4-atom Ag nanocluster on the (101) face of α-cristobalite SiO2 carrying 2.4 Me3SiO groups/nm² and 2.4 OH groups/nm², most stable structure located, not reacted with the substrate; rev-vdW-DF2 (remark: the same calculation in r2SCAN+rVV10 missed its lab check; an atom lies within the surface; may include a change of the surface itself; a cluster changed between flat and heaped in this method; the flat form isn't level); −E_form per atom of the adsorbed cluster, relative to isolated adatoms (positive = stable): 1.10 eV; E_(N−1) + E1 − EN (adsorbed clusters and isolated adatom): 1.79 eV
a 5-atom Ir cluster on bare monoclinic WO3(001), lowest form found, unreacted with the surface; rev-vdW-DF2 (remark: the same calculation in r2SCAN+rVV10 missed its lab check; an atom lies within the surface); −E_form per atom of the adsorbed cluster, relative to isolated adatoms (positive = stable): 1.34 eV; E_(N−1) + E1 − EN (adsorbed clusters and isolated adatom): 1.83 eV
adsorbed cobalt cluster of 2 atoms on clean AlN(10-10), most stable structure located, not reacted with the substrate; r2SCAN+rVV10 (remark: this method missed its lab check); −E_form per atom of the adsorbed cluster, relative to isolated adatoms (positive = stable): 0.51 eV; E_(N−1) + E1 − EN (adsorbed clusters and isolated adatom): 1.02 eV; per-atom atomization energy of the supported cluster, to free atoms and the bare surface: 3.23 eV
a 6-atom Zn cluster on bare cubic TaN(100), distorted, lowest form found, unreacted with the surface; PBEsol (remark: the same calculation in r2SCAN+rVV10 missed its lab check; a larger cell may hold a lower, longer shape; a soft, vacancy-free slab, unlike the real crystal); −E_form per atom of the adsorbed cluster, relative to isolated adatoms (positive = stable): 0.48 eV; E_(N−1) + E1 − EN (adsorbed clusters and isolated adatom): 0.62 eV; E/atom above the bulk metal: 0.41 eV; per-atom atomization energy of the supported cluster, to free atoms and the bare surface: 1.17 eV; energy to split into supported clusters of 4 and 2 atoms: 0.93 eV; energy to split into supported clusters of 3 and 3 atoms: 0.95 eV
Au 2-mer on Si(111) with a complete CH3 termination of one CH3 on every top Si atom, most stable structure located, not reacted with the substrate; PBEsol (remark: the same calculation in r2SCAN+rVV10 missed its lab check; may include a change of the surface itself; an atom lies within the surface; includes the cost of raising sunken adatoms to the surface; the intact adatom is only metastable); −E_form per atom of the adsorbed cluster, relative to isolated adatoms (positive = stable): 0.47 eV; E_(N−1) + E1 − EN (adsorbed clusters and isolated adatom): 0.95 eV
Mn3/Rh(111), most stable structure located, not reacted with the substrate; PBEsol (remark: the same calculation in r2SCAN+rVV10 missed its lab check); −E_form per atom of the adsorbed cluster, relative to isolated adatoms (positive = stable): 0.17 eV; E_(N−1) + E1 − EN (adsorbed clusters and isolated adatom): 0.38 eV; per-atom atomization energy of the supported cluster, to free atoms and the bare surface: 4.16 eV
Nb2/Pt(111), most stable structure located, not reacted with the substrate; r2SCAN+rVV10 (remark: this method missed its lab check; the program warned about an electronic state); −E_form per atom of the adsorbed cluster, relative to isolated adatoms (positive = stable): -0.47 eV; E_(N−1) + E1 − EN (adsorbed clusters and isolated adatom): -0.94 eV; E/atom above the bulk metal: 0.23 eV; per-atom atomization energy of the supported cluster, to free atoms and the bare surface: 6.54 eV
supported 3-atom Sn cluster on adsorbate-free C54-TiSi2(001), most stable structure located, not reacted with the substrate; RPBE (remark: the same calculation in r2SCAN+rVV10 missed its lab check; rests on an intact structure that is metastable against reacting with the surface; the thin slab distorts; the surface is metastable, as it has a lower form); −E_form per atom of the adsorbed cluster, relative to isolated adatoms (positive = stable): -0.11 eV; E_(N−1) + E1 − EN (adsorbed clusters and isolated adatom): -0.26 eV; per-atom atomization energy of the supported cluster, to free atoms and the bare surface: 3.21 eV
Al_2 cluster on 1L-MoTe2, most stable structure located, not reacted with the substrate; HSE06+D3(BJ)//r2SCAN+rVV10 (remark: the same calculation in r2SCAN+rVV10 missed its lab check); −E_form per atom of the adsorbed cluster, relative to isolated adatoms (positive = stable): 0.03 eV; E_(N−1) + E1 − EN (adsorbed clusters and isolated adatom): 0.06 eV; per-atom atomization energy of the supported cluster, to free atoms and the bare surface: 1.86 eV
cluster of 2 Re atoms on Mo(110) precovered with 0.5 ML of O at threefold sites in a (2×1) pattern, energetically lowest form found, including reactive binding to the surface; PBEsol (remark: the same calculation in r2SCAN+rVV10 missed its lab check; it reacts with the surface, and a lower structure may well be missing); −E_form per atom of the adsorbed cluster, relative to isolated adatoms (positive = stable): 1.10 eV; E/atom above the bulk metal: 1.99 eV; per-atom atomization energy of the supported cluster, to free atoms and the bare surface: 6.80 eV
Pd_3 cluster on β-Si3N4(10-10) with 4.5 NH2 and 4.5 NH groups per nm², most stable structure located, not reacted with the substrate; PBEsol (remark: the same calculation in r2SCAN+rVV10 missed its lab check; may include a change of the surface itself); −E_form per atom of the adsorbed cluster, relative to isolated adatoms (positive = stable): 0.36 eV; E_(N−1) + E1 − EN (adsorbed clusters and isolated adatom): 0.76 eV; E/atom above the bulk metal: 2.00 eV; per-atom atomization energy of the supported cluster, to free atoms and the bare surface: 2.44 eV
a 6-atom Pd cluster on bare GaAs(110), lowest form found, unreacted with the surface; PBEsol (remark: the same calculation in r2SCAN+rVV10 missed its lab check; an atom lies within the surface; a larger cell may hold a lower, longer shape; rests on an intact structure that is metastable against reacting with the surface; a cluster fell apart in this method; the flat form isn't level); −E_form per atom of the adsorbed cluster, relative to isolated adatoms (positive = stable): -0.02 eV; E_(N−1) + E1 − EN (adsorbed clusters and isolated adatom): 0.39 eV; E/atom above the bulk metal: 0.30 eV; per-atom atomization energy of the supported cluster, to free atoms and the bare surface: 4.14 eV; energy to split into supported clusters of 3 and 3 atoms: 0.29 eV